Calculated properties

| crystal | case | functional | remark | result |
|---|---|---|---|---|
| clean Cu(111) | reaction Ru(tmm)(CO)3 → Ru(tmm)(CO)2* + CO* (Ru(tmm)(CO)3 = tricarbonyl(trimethylenemethane)ruthenium) at a full inhibitor layer of ethanol (bound by EtOH → C2H5O* + ½ H2; 4.7 per nm²), 1.48 nm² supercell, gas pressure 10 Pa | transition-state theory on rev-vdW-DF2//r²SCAN+rVV10 | not checked against measurements; the inhibitors move aside, over an unknown barrier; the top may be a constrained point on the way into the layer; with estimated vibrations | Arrhenius activation energy referenced to the adsorbed state at 250 °C 1.46 eV; log10 of the surface reaction rate constant relative to the adsorbed state, k in s⁻¹, T = 250 °C -1.0; common logarithm of the rate coefficient for the reverse process (per second) at 250 °C 8.2; log₁₀ of the forward reaction rate per surface site (s⁻¹) at 250 °C, back reaction ignored -12.6 |
| hydroxyl-covered monoclinic HfO2(-111) with OH densities of 2.3 nm⁻² (terminal) and 2.3 nm⁻² (bridging) | surface O atom (bonded to H and Hf, and to Mo of the adsorbate; accepting an H bond from O; 0.1 Å above the adsorbate-free surface's top heavy atom) beside intact adsorbed MoO2Cl2, coverage 0.76 × 10¹⁴ cm⁻² | r²SCAN+rVV10 | - | bonded O–H distance 0.96 Å; bonded O–Hf distance 2.12 Å; O–Mo bond length to the adsorbate 2.28 Å; d(H···A) of the H-bond accepted from O 2.02 Å |
| α-quartz silicon(IV) oxide | Zn(Si) center, charge -1, spin 1/2, about C2 symmetry, nucleus: Si with 4 O at 1.60 to 1.61 Å, 4.1 Å from the atom with the most spin, mean of 2 alike | PBEsol on HSE06 geometries | the isotropic part lacks core polarization | ²⁹Si isotropic hyperfine coupling constant -1.35 MHz; anisotropic ²⁹Si hyperfine constant b (A∥ = a + 2b) -0.28 MHz |
| an N dangling bond (backed by two Si) near the interface of Si3N4 on Si(001) | 0.1 Å into the amorphous Si3N4 from interface 1, total charge 0, reaction: N• + H2 → N-H + H | RPBE | one path at one site in one model; the released atom ends up bonded, not free; a carrier stays in the bands, so the reacting atoms have another charge; not checked against measurements | ΔE‡ (forward) 0.52 eV; reverse reaction barrier 1.23 eV; ΔE = E_final − E_initial -0.71 eV |